{"formula": "Ag substituting for Ti at the (011) twin boundary in C54 TiSi2", "case": "one solute atom per 1.13 nm², with a the shortest axis and c the longest", "xc": "DFT-PBEsol", "remark": "not checked against measurements", "solute binding energy at the most stable site relative to a substitutional site in bulk TiSi2, negative if bound [eV]": -0.47}